First-principles data

compound & system & theory & remark & ¹¹⁵In quadrupole coupling C_Q (eQV_zz/h) [MHz] \\
\hline
amorphous In-Ga oxide (In:Ga = 2:1) & In atom (bonded to 5 O at 2.11 to 2.24 Å), defect-free, quenched sample 3 & HSE06 on r2SCAN geometries & such values missed their lab check, which had only other elements; a learned potential made the glass & 135 \\